Simulation summary

When Mg3CdS4 (P-43m) (at 600 K) is calculated with r2SCAN meta-GGA, the median heat-carrier MFP is 37 nm, the median speed of heat-carrying phonons is 2.9 km s⁻¹ and the median heat-carrier lifetime is 15 ps.
When Au₂F₈Zn (P2₁/c) is calculated with r2SCAN meta-GGA, the Fröhlich α (electrons) is 4.62, the polaron binding energy E_pol (electron) is 174 meV, the Fröhlich coupling constant α for holes is 7.12 and the average LO phonon energy is 36 meV.
When conduction electrons in Ag₃LaSe₃ (R-3) is calculated with r2SCAN with spin–orbit coupling, the maximum PF/τ at 300 K is 1.8 ×10¹⁰ W/(m K² s), the maximum PF/τ at 600 K is 4.9 ×10¹⁰ W/(m K² s) and the maximum PF/τ at 900 K is 8.5 ×10¹⁰ W/(m K² s).
We ran r2SCAN meta-GGA on Ga₂H₃O₉P₃ (P6₃/m) (600 K) and found that its frequency below which phonons contribute 50% of κL is 48 cm⁻¹ and its frequency below which phonons contribute 90% of κL is 228 cm⁻¹.
When conduction electrons in ordered Mg₀.₂₅Cd₀.₅Zn₀.₂₅O (Imma) is calculated with HSE06 with spin–orbit coupling, the thermoelectric power at 300 K and a carrier density of 1e+18 cm⁻³ is -300 μV K⁻¹, the thermoelectric power at 300 K and a carrier density of 1e+19 cm⁻³ is -125 μV K⁻¹ and the thermoelectric power at 300 K and a carrier density of 1e+20 cm⁻³ is -33 μV K⁻¹.
We ran r2SCAN+U on SrVO(PO4) (C2/c) and found that its mean force-constant self-term for Sr is 129 N/m, its mean force-constant self-term for V is 302 N/m, its mean force-constant self-term for P is 969 N/m and its mean force-constant self-term for O is 295 N/m.
We ran r2SCAN with spin–orbit coupling on conduction electrons in N₃NbSr₂ (C2/c) and found that its thermoelectric power at 300 K and a carrier density of 1e+18 cm⁻³ is -698 μV K⁻¹, its thermoelectric power at 300 K and a carrier density of 1e+19 cm⁻³ is -500 μV K⁻¹, its thermoelectric power at 300 K and a carrier density of 1e+20 cm⁻³ is -306 μV K⁻¹ and its thermoelectric power at 300 K and a carrier density of 1e+21 cm⁻³ is -119 μV K⁻¹.
When B₆Ba₂O₁₂Sr (R-3c) is calculated with r2SCAN meta-GGA, the high-frequency dielectric constant ε∞ is 2.67, the ε_ionic is 4.20, the index of refraction (n) is 1.63, the Δn is 0.122, the reflectance in the transparent region below the gap is 0.058 and the electronic polarizability volume is 23.7 Å³ per formula unit.
We ran r2SCAN+rVV10 on P₂Pd₃S₈ (P-3m1) and found that its Pd RMS displacement per axis at 0 K is 0.041 Å, its P RMS displacement per axis at 0 K is 0.049 Å and its S RMS displacement per axis at 0 K is 0.056 Å.
We ran HSE06 hybrid DFT on hole-type charge carriers in Bi₂ClO₄Tm (P4/mmm) and found that its peak relaxation-time-normalized power factor at 300 K with S at least 100 μV K⁻¹ in absolute value is 9.7 ×10¹⁰ W/(m K² s).
When Ag₂O₄Se (Fddd) is calculated with r2SCAN meta-GGA, the frequency of the highest polar LO mode is 853 cm⁻¹.
When In₂NTi₂ (R-3m) is calculated with r2SCAN meta-GGA, the highest phonon frequency ω_max is 561 cm⁻¹, the arithmetic mean of the phonon frequencies is 243 cm⁻¹, the Debye temperature ΘD based on the mean phonon frequency ⟨ω⟩ is 466 K, the maximum phonon gap width Δω_max is 171 cm⁻¹, the zero-point vibrational energy is 45.2 meV per atom and the cv at 298 K is 0.319 J/g·K.
We ran r2SCAN meta-GGA on the O(1s) photoemission peak of GeMg₂O₄ (Pnma) (reference: IrO2, in space group 136) and found that its VBM-referenced binding energy (BE) is 528.52 eV, its shift in binding energy is -1.48 eV, its ΔBE (initial-state contribution) is -3.86 eV and its core-hole screening contribution to the binding energy shift is 2.39 eV.
We ran r2SCAN+U and HSE06 on F₆FeNa₃ (P2₁/c) and found that its frequency of the highest polar LO mode is 574 cm⁻¹.
We ran r2SCAN meta-GGA on ordered ZnSe₀.₈S₀.₂ (R3m) and found that its thermal pressure slope ∂Pth/∂T along a at 300 K is 1.5 MPa/K, its temperature derivative of thermal pressure in the b direction at 300 K is 1.5 MPa/K and its compressive thermal stress along c per unit temperature rise in a fixed cell at 300 K is 1.6 MPa/K.
We ran r2SCAN with spin–orbit coupling on wurtzite-stannite Ag₂HgSe₄Sn (remark: The undoped crystal's own electrons and holes change the coefficient by 10 μV/K or more up to 10¹⁹ per cm³ at 300 K, up to 10²⁰ at 600 K and up to 10²⁰ at 900 K, and the second set's often at heavier doping and lower temperature too. Those values, of which some even have their sign reversed, hang on the gap, and on giving electrons and holes the same relaxation time. r2SCAN usually makes a gap too narrow. HSE06 gives these bands a gap of 0.41 eV) and found that its thermoelectric power of the undoped crystal at 300 K with density-of-states scattering is -77 μV K⁻¹, its thermoelectric power of the undoped crystal at 600 K with density-of-states scattering is -54 μV K⁻¹ and its thermoelectric power of the undoped crystal at 900 K with density-of-states scattering is -45 μV K⁻¹.
When Cu2CdSnTe3S (Cm) (at 300 K) is calculated with r2SCAN+rVV10, the lattice heat conductivity is 4.0 W/(m·K), the lattice thermal conductivity κl in the absence of isotopic disorder is 4.0 W/(m·K), the lattice thermal conductivity at a grain size of 100 nm is 2.0 W/(m·K), the phonon thermal diffusivity is 2.7 mm²/s, the isochoric heat capacity per unit volume is 1.45 MJ/(m³ K) and the heat-capacity-weighted anharmonic phonon linewidth as a percentage of frequency is 2.1.
When calcite-type CCoO₃ (300 K) is calculated with r2SCAN+U, the cutoff frequency for 50% of the phonon heat transport in 100 nm grains is 127 cm⁻¹ and the cutoff frequency for 90% of the phonon heat transport in 100 nm grains is 249 cm⁻¹.
When TeO2 (C2) is calculated with r2SCAN meta-GGA (remark: signs depend on the cell's orientation), the electronic contribution to the Pockels coefficient r43 is -1.17 pm/V, the electronic contribution to the Pockels coefficient r22 is -1.51 pm/V, the electronic contribution to the Pockels coefficient r61 is -0.92 pm/V, the electronic contribution to the Pockels coefficient r41 is 0.13 pm/V, the electronic contribution to the Pockels coefficient r63 is 0.16 pm/V and the electronic contribution to the Pockels coefficient r32 is -0.89 pm/V.
We ran r2SCAN with spin–orbit coupling on As₂CaGa₂ (R-3m) (remark: The undoped crystal's own electrons and holes change the coefficient by 10 μV/K or more up to 10¹⁹ per cm³ at 600 K and up to 10¹⁹ at 900 K, and the second set's often at heavier doping and lower temperature too. Those values hang on the gap, and on giving electrons and holes the same relaxation time. r2SCAN usually makes a gap too narrow. HSE06 gives these bands a gap of 0.38 eV) and found that its thermoelectric power of the undoped crystal at 300 K with density-of-states scattering is 288 μV K⁻¹, its thermoelectric power of the undoped crystal at 600 K with density-of-states scattering is 160 μV K⁻¹ and its thermoelectric power of the undoped crystal at 900 K with density-of-states scattering is 119 μV K⁻¹.
We ran HSE06 with spin–orbit coupling on hole-type charge carriers in Ba₃O₆PtZn (R-3c) and found that its thermoelectric power at 900 K and a carrier density of 1e+18 cm⁻³ is 774 μV K⁻¹, its thermoelectric power at 900 K and a carrier density of 1e+19 cm⁻³ is 575 μV K⁻¹, its thermoelectric power at 900 K and a carrier density of 1e+20 cm⁻³ is 376 μV K⁻¹ and its thermoelectric power at 900 K and a carrier density of 1e+21 cm⁻³ is 173 μV K⁻¹.
When GaNaO₂ (Pna2₁) (300 K) is calculated with r2SCAN meta-GGA, the third-order force as a percentage of the second-order force for classical thermal displacements is 19, the four-phonon share of heat-carrying phonon scattering in per cent is 7 and the percentage of lattice thermal conductivity from wave-like tunnelling is 4.
When conduction electrons in AlGaSe₃TeZn (P1) is calculated with r2SCAN with spin–orbit coupling, the thermoelectric power at 600 K and a carrier density of 1e+18 cm⁻³ is -544 μV K⁻¹, the thermoelectric power at 600 K and a carrier density of 1e+19 cm⁻³ is -350 μV K⁻¹, the thermoelectric power at 600 K and a carrier density of 1e+20 cm⁻³ is -180 μV K⁻¹ and the thermoelectric power at 600 K and a carrier density of 1e+21 cm⁻³ is -78 μV K⁻¹.
When conduction electrons in AgBa₂CuF₂S₂ (P-4m2) is calculated with r2SCAN with spin–orbit coupling, the thermoelectric power at 600 K and a carrier density of 1e+18 cm⁻³ is -471 μV K⁻¹, the thermoelectric power at 600 K and a carrier density of 1e+19 cm⁻³ is -277 μV K⁻¹ and the thermoelectric power at 600 K and a carrier density of 1e+20 cm⁻³ is -110 μV K⁻¹.
When trechmannite (AgAsS₂) is calculated with r2SCAN meta-GGA, the formation energy per atom is -0.2 eV atom⁻¹.
When IrLa₃O₇ (Cmcm) is calculated with r2SCAN meta-GGA, the total magnetic moment per atom is 0.0 μB per atom.
When Hg₂MgTe₃ (Cc) is calculated with r2SCAN+rVV10 and r2SCAN, the frequency of the strongest IR mode is 248 cm⁻¹, the band strength A of the most intense IR absorption is 211 km/mol, the infrared intensity sum is 1108 km/mol and the frequency of the highest polar LO mode is 263 cm⁻¹.
When Cu3Sn (Cmcm) is calculated with r2SCAN meta-GGA, the Cu RMS displacement per axis at 0 K is 0.048 Å and the Sn RMS displacement per axis at 0 K is 0.037 Å.
We ran r2SCAN+U on MgMn₂O₈V₂ (Amm2) (300 K) and found that its lattice heat conductivity is 3.2 W/(m·K), its lattice thermal conductivity κl in the absence of isotopic disorder is 3.2 W/(m·K), its lattice thermal conductivity at a grain size of 100 nm is 2.5 W/(m·K), its phonon thermal diffusivity is 1.3 mm²/s, its isochoric heat capacity per unit volume is 2.50 MJ/(m³ K) and its heat-capacity-weighted anharmonic phonon linewidth as a percentage of frequency is 3.4.
We ran HSE06 hybrid DFT on IrLaO₃ (Pnma) and found that its high-frequency dielectric constant ε∞ is 6.29, its index of refraction (n) is 2.51, its Δn is 0.067, its reflectance in the transparent region below the gap is 0.185 and its electronic polarizability volume is 9.69 Å³ per formula unit.
We ran r2SCAN meta-GGA on O₂Ti-II (Pbcn) and found that its energy above the convex hull is 8 meV per atom, its E_coh per atom is 6.77 eV atom⁻¹ and its volumetric mass density is 4.33 g/cc. In the lab, it shows a density of 4350 kg/m³, or 4.35 g/cm³ (α-PbO2 type, orthorhombic, theoretical (X-ray) density). In the lab, O2Ti (phase not stated) shows a cohesive energy of 1916 kJ/mol (atomization enthalpy from thermochemical formation enthalpies).
We ran HSE06 with spin–orbit coupling on hole-type charge carriers in ordered SnSe₀.₂₅S₀.₇₅ (Pm) and found that its thermoelectric power at 600 K and a carrier density of 1e+18 cm⁻³ is 540 μV K⁻¹, its thermoelectric power at 600 K and a carrier density of 1e+19 cm⁻³ is 341 μV K⁻¹, its thermoelectric power at 600 K and a carrier density of 1e+20 cm⁻³ is 144 μV K⁻¹ and its thermoelectric power at 600 K and a carrier density of 1e+21 cm⁻³ is 64 μV K⁻¹.